formula  symmetry  system  functional  remark  result
ZrTiGe2  Pmn21  -  AM05  doubtful: it includes the strain energy of another functional's geometry  formation energy -0.77 eV/atom
NaLiSb₂Se₄  Pmm2  m/n superlattice, m = 1, n = 1  r2SCAN meta-GGA  -  volume 24.7 Å³/atom
TiMoSe₂S₂  P6̄m2  m/n superlattice, m = 2, n = 2  rev-vdW-DF2  -  volume 19.6 Å³/atom
CoNiSi₄  P4/mmm  -  DFT (PBE)  -  density of states within about 0.4 eV of the Fermi level 0.189 states/eV per atom
platinum(IV) selenide (PtSe₂)  -  free-standing 2D crystal, two stacked monolayers, same orientation, selenium above deeper-lying selenium  DFT (PBE)  -  electron affinity 4.45 eV
AgCuAl  I4mm  -  MACE-MPA-0 (machine-learned potential)  -  shear modulus (Hill average) 22.49 GPa; Young's modulus (Hill average) 62.69 GPa; elastic constant C11 99.11 GPa; elastic constant C12 96.22 GPa; elastic constant C13 94.19 GPa; elastic constant C33 128.7 GPa
HfZrSiGeO₈  I4̄  m/n superlattice, m = 1, n = 1  DFT (PBE)  -  electron effective mass 1.55 m_e
niobium(IV) sulfide (NbS₂)  -  free-standing 2D crystal  PBE+D3(BJ)  -  lattice constant a 3.335 Å; mean distance to the nearest neighbour 2.471 Å; height between the outermost atoms 3.099 Å
PbSiC2  P63mc  -  GW (G0W0 from PBEsol)  -  theoretical band gap 0.73 eV
Fe2Co2N  P4/mmm  -  DFT (PBEsol)  -  theoretical band gap 0.00 eV
gallium monosulfide (GaS)  -  free-standing 2D crystal, two monolayers stacked with a 180° twist, sulfur over hollow sites  HSE06+D3(BJ)  -  theoretical smallest direct gap 3.123 eV
MoTe2  -  sheet, two layers, parallel, Te over Te  optB86b-vdW  -  ionization potential 5.05 eV